Simulation summary

Ta23Zr3.5Hf2.9O70.5 glass by r2SCAN with HSE06's shift (remark: a learned potential made the glass) => computed optical band gap Eg from the Tauc plot 4.75 eV, n (λ = 633 nm) 2.120
germanium-silicon-selenium glass (36 at.% Ge, 14 at.% Si and 50 at.% Se) by r2SCAN with HSE06's shift (remark: a learned potential made the glass; this method failed a lab check: Tauc gap, between like materials) => computed optical band gap Eg from the Tauc plot 1.09 eV
amorphous Al39B36Si25 oxide by r2SCAN with HSE06's shift (remark: a learned potential made the glass) => computed optical band gap Eg from the Tauc plot 6.76 eV, n (λ = 633 nm) 1.526
Si21.1Al12Sr3.3O63.6 glass by r2SCAN with HSE06's shift (remark: a learned potential made the glass) => computed optical band gap Eg from the Tauc plot 6.61 eV, n (λ = 633 nm) 1.546